Calculations on a neutral Ir-site vacancy (V_Ir) in tetragonal Co2IrTa (P4/mmm) (32-atom cell) with DFT (PBEsol) yield an average outward relaxation of the first-neighbor shell around the defect of -0.032 Å and a largest displacement magnitude among host-lattice atoms of 0.090 Å. Calculations on a neutral Ti-site vacancy (V_Ti) in trigonal Se4SnTi (P-3m1) (24-atom cell) with PBE+D3(BJ) yield an average outward relaxation of the first-neighbor shell around the defect of -0.094 Å and a largest displacement magnitude among host-lattice atoms of 0.653 Å. With DFT (r2SCAN), we obtain for a neutral In-site vacancy (V_In) (site 2 of 7) in rhombohedral As5In7P2 (R3m) (42-atom cell) an average outward relaxation of the first-neighbor shell around the defect of -0.271 Å and a largest displacement magnitude among host-lattice atoms of 0.289 Å. With DFT (PBEsol), we obtain for a neutral Mo-site vacancy (V_Mo) (site 1 of 2) in hexagonal molybdenum phosphide (P63/mmc) (32-atom cell) an average outward relaxation of the first-neighbor shell around the defect of -0.083 Å and a largest displacement magnitude among host-lattice atoms of 0.085 Å. Calculations on a neutral Ge antisite on the Si site (Ge_Si) (next to 1 Ge and 3 Sn) in trigonal ordered Si0.5Ge0.375Sn0.125 (P3m1) (32-atom cell) with DFT (PBEsol) yield an average outward relaxation of the first-neighbor shell around the defect of 0.032 Å and a largest displacement magnitude among host-lattice atoms of 0.041 Å. Calculations on a neutral Mo-on-Te antisite in Mo2S3Te (P3m1) (24-atom cell) with rVV10 yield an average outward relaxation of the first-neighbor shell around the defect of -0.059 Å and a largest displacement magnitude among host-lattice atoms of 0.079 Å. Calculations on a neutral Ti-site vacancy (V_Ti) in monoclinic Si4TaTi (P21/m) (24-atom cell) with DFT (r2SCAN) yield an average outward relaxation of the first-neighbor shell around the defect of -0.091 Å and a largest displacement magnitude among host-lattice atoms of 0.140 Å. With DFT (PBE), we obtain for a neutral O vacancy (site 1 of 2) in BaZrO3 (P4/mmm) (under +1.5% of biaxial strain in the (001) plane, 30-atom cell) an average outward relaxation of the first-neighbor shell around the defect of 0.042 Å and a largest displacement magnitude among host-lattice atoms of 0.047 Å. With DFT (LDA), we obtain for a neutral Si-on-Sn antisite (site 3 of 3) in SiSn (Imm2) (30-atom cell) an average outward relaxation of the first-neighbor shell around the defect of -0.181 Å and a largest displacement magnitude among host-lattice atoms of 0.195 Å. Calculations on a neutral Ti-site vacancy (V_Ti) in delta-titanium nitride (32-atom cell) with DFT (r2SCAN) yield an average outward relaxation of the first-neighbor shell around the defect of 0.048 Å and a largest displacement magnitude among host-lattice atoms of 0.064 Å. With PBE+D3(BJ), we obtain for a neutral In-site vacancy (V_In) in monoclinic indium monosulfide (C2/m) (under +1% of biaxial strain in the (001) plane, 36-atom cell) an average outward relaxation of the first-neighbor shell around the defect of 0.114 Å and a largest displacement magnitude among host-lattice atoms of 0.596 Å. With DFT (PBE), we obtain for a neutral Ge antisite on the Si site (Ge_Si) (next to 3 Ge, 2 Si and 5 W) in orthorhombic GeSiW (Fmm2) (27-atom cell) an average outward relaxation of the first-neighbor shell around the defect of 0.022 Å and a largest displacement magnitude among host-lattice atoms of 0.033 Å. With r2SCAN+D3(BJ), we obtain for a neutral Hf-site vacancy (V_Hf) (site 2 of 3) in trigonal Hf3S5Se (P3m1) (36-atom cell) an average outward relaxation of the first-neighbor shell around the defect of 0.003 Å and a largest displacement magnitude among host-lattice atoms of 0.041 Å. Calculations on a neutral Ta-site vacancy (V_Ta) in tetragonal Ru2TaTi (P4/mmm) (32-atom cell) with DFT (PBEsol) yield an average outward relaxation of the first-neighbor shell around the defect of -0.019 Å and a largest displacement magnitude among host-lattice atoms of 0.108 Å. With DFT (PBE), we obtain for a neutral Zr-site vacancy (V_Zr) in cubic Cd2O4Zr (Fd-3m) (28-atom cell) an average outward relaxation of the first-neighbor shell around the defect of 0.340 Å and a largest displacement magnitude among host-lattice atoms of 0.355 Å. Calculations on a neutral Se-site vacancy (V_Se) (site 3 of 5) in rhombohedral ordered Hf0.2Zr0.8Se2 (R-3m) (45-atom cell) with DFT (PBEsol) yield an average outward relaxation of the first-neighbor shell around the defect of 0.018 Å and a largest displacement magnitude among host-lattice atoms of 0.461 Å. With rVV10, we obtain for a neutral Mo antisite on the Te site (Mo_Te) (site 1 of 4) in monoclinic ordered W0.5Mo0.5Te2 (P21/m) (24-atom cell) an average outward relaxation of the first-neighbor shell around the defect of -0.167 Å and a largest displacement magnitude among host-lattice atoms of 0.471 Å. Calculations on a neutral lattice vacancy (V_Ge) (site 1 of 2) in 4H-germanium (P63/mmc) (32-atom cell) with DFT (PBE) yield an average outward relaxation of the first-neighbor shell around the defect of -0.223 Å and a largest displacement magnitude among host-lattice atoms of 0.369 Å. With DFT (PBE), we obtain for a neutral Ge vacancy (next to 4 Si) in Ge2Si3 (Cm) (30-atom cell) an average outward relaxation of the first-neighbor shell around the defect of -0.216 Å and a largest displacement magnitude among host-lattice atoms of 0.260 Å. With DFT (r2SCAN), we obtain for a neutral Cd-site vacancy (V_Cd) in cubic CdNa2Pb (F-43m) (32-atom cell) an average outward relaxation of the first-neighbor shell around the defect of -0.239 Å and a largest displacement magnitude among host-lattice atoms of 0.476 Å. Calculations on a neutral C vacancy (site 4 of 5) in HfTa3WC5 (Cm) (30-atom cell) with DFT (PBE) yield an average outward relaxation of the first-neighbor shell around the defect of 0.076 Å and a largest displacement magnitude among host-lattice atoms of 0.097 Å. With DFT (r2SCAN), we obtain for a neutral Ti vacancy (site 1 of 3) in Ti5NbRu6 (I4/mmm) (24-atom cell) an average outward relaxation of the first-neighbor shell around the defect of 0.015 Å and a largest displacement magnitude among host-lattice atoms of 0.117 Å. Calculations on a neutral Mo-site vacancy (V_Mo) in hexagonal ordered W0.75Mo0.25S2 (P-6m2) (48-atom cell) with PBE+D3(BJ) yield an average outward relaxation of the first-neighbor shell around the defect of -0.015 Å and a largest displacement magnitude among host-lattice atoms of 0.028 Å. With DFT (PBE), we obtain for a neutral W antisite on the Ti site (W_Ti) in tetragonal Al6TiW (P4/mmm) (32-atom cell) an average outward relaxation of the first-neighbor shell around the defect of 0.005 Å and a largest displacement magnitude among host-lattice atoms of 0.044 Å.